Calculated properties

* aqueous [In(NH3)(H2O)5]³⁺, octahedral, singlet: B3LYP-D4/C-PCM with no outer waters In-NH3 coordination bond length 2.193 Å, shortest indium–water bond length 2.212 Å, d$_{max}$(In–OH2) 2.222 Å